[Ta(SO4)2(OH)(H2O)3] in water, dodecahedral, singlet, ligand bound by 4 sulfuryl O; ligand, in any protonation state: sulfate by B3LYP-D4/C-PCM with no outer waters => O–H distance for the bond involving the most positive hydrogen atom 0.974 angstrom, ZPVE 331.3 kJ mol⁻¹, Ta coordination number 8
[TiCl4(H2O)2] in water, singlet octahedral complex by B3LYP-D4/C-PCM with no outer waters => O–H distance for the bond involving the most positive hydrogen atom 0.972 angstrom, ZPVE 142.1 kJ mol⁻¹, Ti coordination number 6
[PtCl3(H2O)]⁻(aq), SP-4 geometry, singlet spin state by B3LYP-D4/C-PCM with no outer waters => O–H distance for the bond involving the most positive hydrogen atom 0.975 angstrom, ZPVE 75.1 kJ mol⁻¹, Pt coordination number 4
Ru(C2H4NO2)(H2O)4⁺ (aq), octahedral, singlet, ligand bound by 1 amine N and 1 carboxyl O; ligand, in any protonation state: glycinate by B3LYP-D4/C-PCM with no outer waters => O–H distance for the bond involving the most positive hydrogen atom 0.971 angstrom, ZPVE 451.0 kJ mol⁻¹, Ru coordination number 6
[Fe(CH4N2S)(H2O)5]³⁺ complex in water, octahedral, sextet, ligand bound by 1 S; ligand, in any protonation state: thiourea by B3LYP-D4/C-PCM with no outer waters => O–H distance for the bond involving the most positive hydrogen atom 0.974 angstrom, ZPVE 489.1 kJ mol⁻¹, Fe coordination number 6
[BF2(OH)(H2O)] in water, tetrahedral coordination, spin singlet by B3LYP-D4/C-PCM with no outer waters => O–H distance for the bond involving the most positive hydrogen atom 0.976 angstrom, ZPVE 128.7 kJ mol⁻¹, B coordination number 4
WO2(C4H3O6)(OH)(H2O)²⁻ ion in water solution, distorted octahedral, singlet, ligand bound by 1 alcohol O and 1 carboxyl O, protonated at alcohol O; ligand, in any protonation state: L-tartrate by B3LYP-D4/C-PCM with no outer waters => O–H distance for the bond involving the most positive hydrogen atom 0.970 angstrom, ZPVE 327.9 kJ mol⁻¹, W coordination number 6
HfCl3(H2O)5⁺ (aq), CN 8 dodecahedron, mult. = 1 by B3LYP-D4/C-PCM with no outer waters => O–H distance for the bond involving the most positive hydrogen atom 0.973 angstrom, ZPVE 338.8 kJ mol⁻¹, Hf coordination number 8
[PO(OH)3] in water, tetrahedral coordination, spin singlet by B3LYP-D4/C-PCM with no outer waters => O–H distance for the bond involving the most positive hydrogen atom 0.974 angstrom, ZPVE 125.6 kJ mol⁻¹, P coordination number 4
aqueous [VO2(C2H4NO2)(OH)]⁻, distorted trigonal bipyramidal, singlet, ligand bound by 1 amine N and 1 carboxyl O; ligand, in any protonation state: glycinate by B3LYP-D4/C-PCM with no outer waters => O–H distance for the bond involving the most positive hydrogen atom 0.970 angstrom, ZPVE 237.0 kJ mol⁻¹, V coordination number 5
aqueous [Ga(C4H5NO4)(H2O)3]⁺, octahedral, singlet, ligand bound by 1 amine N and 2 carboxyl O; ligand, in any protonation state: L-aspartate by B3LYP-D4/C-PCM with no outer waters => O–H distance for the bond involving the most positive hydrogen atom 0.974 angstrom, ZPVE 468.5 kJ mol⁻¹, Ga coordination number 6
V(OH)2(H2O)4⁺ (aq), octahedral, spin multiplicity 3 by B3LYP-D4/C-PCM with no outer waters => O–H distance for the bond involving the most positive hydrogen atom 0.971 angstrom, ZPVE 327.9 kJ mol⁻¹, V coordination number 6
aqueous [Ta(H2NSO3)(OH)4(H2O)], distorted octahedral, singlet, ligand bound by 1 sulfuryl O; ligand, in any protonation state: sulfamate by B3LYP-D4/C-PCM with no outer waters => O–H distance for the bond involving the most positive hydrogen atom 0.972 angstrom, ZPVE 307.4 kJ mol⁻¹, Ta coordination number 6
aqueous [Fe(NO2)(H2O)5]²⁺, pentagonal bipyramidal, sextet, ligand bound by 2 O; ligand, in any protonation state: nitrite by B3LYP-D4/C-PCM with no outer waters => O–H distance for the bond involving the most positive hydrogen atom 0.973 angstrom, ZPVE 353.6 kJ mol⁻¹, Fe coordination number 7
Pt(C2H3N3)(OH)(H2O)2⁺ (aq), square planar, singlet, ligand bound by 1 ring N, protonated at ring N; ligand, in any protonation state: 1,2,4-triazole by B3LYP-D4/C-PCM with no outer waters => O–H distance for the bond involving the most positive hydrogen atom 0.974 angstrom, ZPVE 332.2 kJ mol⁻¹, Pt coordination number 4
aqueous [MoO2(C6H5O3)(OH)(H2O)], distorted octahedral, singlet, ligand bound by 1 carbonyl O and 1 phenolic O; ligand, in any protonation state: maltolate by B3LYP-D4/C-PCM with no outer waters => O–H distance for the bond involving the most positive hydrogen atom 0.971 angstrom, ZPVE 384.5 kJ mol⁻¹, Mo coordination number 6
[Co(NH3)5(H2O)]³⁺ complex in water, singlet octahedral complex by B3LYP-D4/C-PCM with no outer waters => O–H distance for the bond involving the most positive hydrogen atom 0.973 angstrom, ZPVE 595.0 kJ mol⁻¹, Co coordination number 6
aqueous [Fe(CN)5(H2O)]²⁻, octahedral, doublet, ligand bound by 5 C; ligand, in any protonation state: cyanide by B3LYP-D4/C-PCM with no outer waters => O–H distance for the bond involving the most positive hydrogen atom 0.972 angstrom, ZPVE 173.8 kJ mol⁻¹, Fe coordination number 6
aqueous [Mn(H2O)6]³⁺, octahedral, quintet by B3LYP-D4/C-PCM with no outer waters => O–H distance for the bond involving the most positive hydrogen atom 0.977 angstrom, ZPVE 394.2 kJ mol⁻¹, Mn coordination number 6
Sn(NH3)(OH)(H2O)3⁺ (aq), roughly square pyramidal, singlet by B3LYP-D4/C-PCM with no outer waters => O–H distance for the bond involving the most positive hydrogen atom 0.972 angstrom, ZPVE 314.5 kJ mol⁻¹, Sn coordination number 5
[Fe(C6H5O3)(H2O)4]²⁺(aq), octahedral, sextet, ligand bound by 1 carbonyl O and 1 phenolic O; ligand, in any protonation state: maltolate by B3LYP-D4/C-PCM with no outer waters => O–H distance for the bond involving the most positive hydrogen atom 0.973 angstrom, ZPVE 526.8 kJ mol⁻¹, Fe coordination number 6
aqueous [Cr(C3H4N2)(H2O)5]³⁺, octahedral, quartet, ligand bound by 1 ring N, protonated at ring N; ligand, in any protonation state: imidazole by B3LYP-D4/C-PCM with no outer waters => O–H distance for the bond involving the most positive hydrogen atom 0.974 angstrom, ZPVE 527.9 kJ mol⁻¹, Cr coordination number 6
[Zr(H3SiO4)2(OH)2(H2O)3] in water, pentagonal bipyramidal, singlet, ligand bound by 2 O, protonated at O ×6; ligand, in any protonation state: silicate by B3LYP-D4/C-PCM with no outer waters => O–H distance for the bond involving the most positive hydrogen atom 0.971 angstrom, ZPVE 513.8 kJ mol⁻¹, Zr coordination number 7
[MoCl(OH)3(H2O)2] in water, distorted octahedral, triplet by B3LYP-D4/C-PCM with no outer waters => O–H distance for the bond involving the most positive hydrogen atom 0.973 angstrom, ZPVE 235.8 kJ mol⁻¹, Mo coordination number 6